First-principles data

[DFT (r2SCAN)] MnCu₄Se₄ (I4̄2m, #121): DOS within ~0.4 eV of E_F = 0.476 states/eV per atom, spin polarization P close to the Fermi level = 42.44 %, max. atomic spin moment m_s = 3.877 μ_B
[HSEsol] Ti₆NbZrSi₈ (P2/m, #10): DOS within ~0.4 eV of E_F = 0.434 states/eV per atom
[hybrid DFT (HSE06)] Ti₆NO (R3̄, #148), neutral Ti vacancy, periodic cell with 32 atoms: DOS within ~0.4 eV of E_F = 0.440 states/eV per atom
[DFT (PBEsol)] AlMo₄W₂Ti (R3̄m, #166), substitutional Fe on the Mo site (next to 1 Al, 3 Ti and 4 W), 1 out of 16: DOS within ~0.4 eV of E_F = 0.793 states/eV per atom